HSE run on trigonal Al3 As8 Ga3 In2 in P3m1, ε_biax = -1.6% in the (10-10) plane finished: computed direct band gap = 1.139 eV